crystal, symmetry, functional, remark, ΔEf [eV/atom]
Au2In3, P-3m1, MS-PBEl, -, -0.22
Al6Hf2Y, P6/mmm, MACE-MPA-0 (machine-learned potential), -, -0.38
AlB2InP4, Pm, HSE06, -, -0.09
Be4O3Te, P-43m, HSE06, doubtful: it includes the strain energy of another functional's geometry, -1.50
Na2PSe4Tl, I-42m, r2SCAN+SOC, -, -0.70
InMg2Zr, P4/mmm, TM, -, -0.05
CsFH, C2/m, HSE06, doubtful: it includes the strain energy of another functional's geometry, -1.77
CuIrRu, P4/nmm, PBEsol, -, 0.05
Ca2CuNPt, P4/mmm, PET-OMat-S (machine-learned potential), -, -0.64
AlGa2O6Sc, R-3, WC, doubtful: it includes the strain energy of another functional's geometry, -2.71
BiO3Y, R3c, PBEsol, -, -2.42
LiSe2Y, P-3m1, BLYP, -, -1.85
TiTe2S, P21/m, r2SCAN+D3(BJ)-ATM, -, -0.79
AuY4Zn, P4/mmm, SevenNet-0 (machine-learned potential), -, -0.43
CS2Sc4Se, P2/m, r2SCAN, -, -1.79
CoGaK2O4, Pm, r2SCAN, -, -1.60